DFT results

crystal & space group & functional & formation energy [eV/atom] \\
\hline
Mg2ZnBN3 & P63/mmc & r²SCAN & -0.88 \\
C$_{2}$TiW & R3m & r²SCAN & -0.57 \\